Computed values

We ran DFT-PBEsol on In$_3$GaN$_4$ [Pm] (+1.6% strain applied along the [010] axis) and found that its E(ε) − E(0) is 1.792 meV/atom and its uniaxial normal stress (compression negative) is 2.600 GPa.